Calculated properties

DFT-LDA run on IrPt₇ (space group Fm-3m, #225) (remark: doubtful: it includes the strain energy of another functional's geometry) finished: formation energy = 0.04 eV per atom
MACE-MPA-0+D3(BJ) (machine-learned potential) run on ClH₄InNa₂O₄ (space group P4/nmm, #129) finished: formation energy = -1.53 eV per atom
DFT (r2SCAN) run on dinickel germanide (space group P-62m, #189) finished: formation energy = -0.26 eV per atom [measured: Ni2Ge (Pnma): formation enthalpy -111 kJ/mol]
r2SCAN+rVV10 run on Hf₅NiPtTi (space group Pmm2, #25) (remark: doubtful: it includes the strain energy of another functional's geometry) finished: formation energy = -0.29 eV per atom
DFT-LDA run on BCdMg₂N₃ (space group P6₃/mmc, #194) (remark: doubtful: it includes the strain energy of another functional's geometry) finished: formation energy = -0.71 eV per atom
r2SCAN+rVV10 run on C₃Ge₂Pb₇ (space group Cm, #8) (remark: doubtful: it includes the strain energy of another functional's geometry) finished: formation energy = 0.74 eV per atom
PET-OMat-S (machine-learned potential) run on Cu₂SbZr (space group P6₃/mmc, #194) finished: formation energy = -0.17 eV per atom
DFT (PBEsol) run on AsGe₂HgP₃Zn (space group P1, #1) finished: formation energy = -0.08 eV per atom
DFT-LDA run on CdCu₂MgO₄ (space group Cmmm, #65) (remark: doubtful: it includes the strain energy of another functional's geometry) finished: formation energy = -1.40 eV per atom
DFT-LDA run on InHBr2 (space group I4/mcm) (remark: doubtful: it relaxed to a cell whose proportions differ from the given one's by over 8%) finished: formation energy = -0.68 eV per atom
DFT (PBEsol) run on Ge₅Pb₂Sn₇ (space group Cm, #8) finished: formation energy = 0.09 eV per atom
OFR2 run on AlC₆Si₅Zr₁₂ (space group P-62m, #189) (remark: doubtful: it includes the strain energy of another functional's geometry) finished: formation energy = -0.85 eV per atom
PET-OMat-S (machine-learned potential) run on Al₂Co (space group Fm-3m, #225) finished: formation energy = -0.30 eV per atom
DFT (PBEsol) run on CoSi₂TiZr (space group C2/m, #12) finished: formation energy = -0.92 eV per atom
vdW-DF-cx run on HNiS2 (space group Pmn21) (remark: doubtful: it includes the strain energy of another functional's geometry) finished: formation energy = -0.36 eV per atom
DFT (r2SCAN) run on La₄Pb₃ (space group R-3, #148) (remark: doubtful) finished: formation energy = -0.81 eV per atom [measured: La4Pb3 (phase not stated): formation enthalpy -489.1 kJ/mol (direct isoperibol calorimetry)]
r2SCAN+D3(BJ) run on CClN (space group I4mm, #107) finished: formation energy = 0.31 eV per atom
PET-OMAD-S+D3(BJ) (machine-learned potential) run on Ga₂P₂Sr (space group P6₃/mmc, #194) finished: formation energy = -0.69 eV per atom
rVV10 run on Mo₂S₁₀Sn₂V (space group P-3m1, #164) finished: formation energy = -0.59 eV per atom
BLYP run on IrNbO₆Pb₂ (space group Fm-3m, #225) finished: formation energy = -1.64 eV per atom
r2SCAN+rVV10 run on monoclinic indium tantalate (remark: doubtful: it includes the strain energy of another functional's geometry) finished: formation energy = -2.71 eV per atom
N12 run on C₃Ge₂Sn₇ (space group Cm, #8) (remark: doubtful: it includes the strain energy of another functional's geometry) finished: formation energy = 0.55 eV per atom
DFT (r2SCAN) run on Mg₅Zn (space group Amm2, #38) finished: formation energy = 0.01 eV per atom
DFT (r2SCAN) run on AgPd2Sn4 (space group R-3m) finished: formation energy = -0.27 eV per atom